Simulation summary

When a sheet of indium selenide (InSe) (+1% in-plane biaxial strain) is calculated with r2SCAN, the calculated bandgap energy is 2.0 eV.